Calculated properties

With GGA-PBEsol, we obtain for Al₂GeSiO₇ (Cm, monoclinic) (-2.25% (001) biaxial strain) an E_strain of 10.20 meV atom⁻¹ and a mean in-plane normal stress in the tension-positive convention of -6.858 GPa.